Calculated properties

| Compound | Symmetry | System | Functional | DOS within ~0.4 eV of E_F [states/eV per atom] |
|---|---|---|---|---|
| Ni3 Ta1 | Pm-3n | substitutional copper on the nickel site (Cu_Ni), 1 in 24 | PBEsol | 0.831 |
| Sn2 Ta5 V1 | P-4m2 | substitutional niobium on the vanadium site (Nb_V), 1 in 4 | HSE12s | 0.796 |